| Compound | Space group | Functional | Result |
|---|---|---|---|
| Al₃O₆Y | C2/c | r2SCAN shifted to the HSE06 gap | static index of refraction (electronic only) 1.76; ion-clamped dielectric constant 3.09; real part of the complex refractive index at 589 nm 1.78; static electronic birefringence 0.041; Δn(589 nm) 0.043; constringence 62 |
| Br₄Cs₂I₂Re | I4/mmm | r2SCAN+rVV10 shifted to the HSE06 gap | static index of refraction (electronic only) 2.06; ion-clamped dielectric constant 4.25; real part of the complex refractive index at 589 nm 2.20; static electronic birefringence 0.113; Δn(589 nm) 0.175; direct-transition absorption onset at α = 1 × 10⁴ cm⁻¹ 2.80 eV |
| lithium peroxide | Cmce | r2SCAN shifted to the HSE06 gap | static index of refraction (electronic only) 1.59; ion-clamped dielectric constant 2.54; real part of the complex refractive index at 589 nm 1.61; static electronic birefringence 0.173; Δn(589 nm) 0.181; constringence 63 |
| O₆RhY₂Zn | P2₁/c | r2SCAN shifted to the HSE06 gap | static index of refraction (electronic only) 2.65; ion-clamped dielectric constant 7.04; real part of the complex refractive index at 589 nm 2.03; static electronic birefringence 0.346; Δn(589 nm) 1.545; direct-transition absorption onset at α = 1 × 10⁴ cm⁻¹ 1.59 eV |
| Cs₄O₃S₄V₂ | Pnma | r2SCAN+rVV10 shifted to the HSE06 gap | static index of refraction (electronic only) 2.06; ion-clamped dielectric constant 4.23; real part of the complex refractive index at 589 nm 2.19; static electronic birefringence 0.256; Δn(589 nm) 0.361; constringence 8.3 |
| TaIrGe | F-43m | r2SCAN shifted to the HSE06 gap | static index of refraction (electronic only) 3.88; ion-clamped dielectric constant 15.1; real part of the complex refractive index at 589 nm 4.49; direct-transition absorption onset at α = 1 × 10⁴ cm⁻¹ 2.48 eV; calculated excess of the optical onset over the energy gap 0.86 eV; direct-transition absorption onset at α = 10 × 10⁴ cm⁻¹ 2.76 eV |
| glaserite-type K₃O₈V₂Y | - | r2SCAN shifted to the HSE06 gap | static index of refraction (electronic only) 1.82; ion-clamped dielectric constant 3.31; real part of the complex refractive index at 589 nm 1.86; static electronic birefringence 0.072; Δn(589 nm) 0.077; constringence 29 |
| C₁₈H₁₆Cl₂N₄O₂S₂ | P1̄ | r2SCAN+rVV10 shifted to the HSE06 gap | static index of refraction (electronic only) 1.88; ion-clamped dielectric constant 3.53; real part of the complex refractive index at 589 nm 1.95; static electronic birefringence 0.452; Δn(589 nm) 0.526; constringence 15 |
| CuFrGd₂S₄ | Cmcm | r2SCAN+rVV10 shifted to the HSE06 gap | static index of refraction (electronic only) 2.43; ion-clamped dielectric constant 5.90; real part of the complex refractive index at 589 nm 2.61; static electronic birefringence 0.129; Δn(589 nm) 0.210; direct-transition absorption onset at α = 1 × 10⁴ cm⁻¹ 2.72 eV |
| TlAsTeO6 | P312 | r2SCAN shifted to the HSE06 gap | static index of refraction (electronic only) 1.91; ion-clamped dielectric constant 3.63; real part of the complex refractive index at 589 nm 1.95; static electronic birefringence 0.012; Δn(589 nm) 0.001; constringence 25 |
| α-cesium pentaborate | - | r2SCAN shifted to the HSE06 gap | static index of refraction (electronic only) 1.56; ion-clamped dielectric constant 2.42; real part of the complex refractive index at 589 nm 1.57; static electronic birefringence 0.064; Δn(589 nm) 0.066; constringence 80 |
| silver metaphosphate | P2₁/c | r2SCAN shifted to the HSE06 gap | static index of refraction (electronic only) 1.74; ion-clamped dielectric constant 3.03; real part of the complex refractive index at 589 nm 1.76; static electronic birefringence 0.055; Δn(589 nm) 0.059; constringence 50 |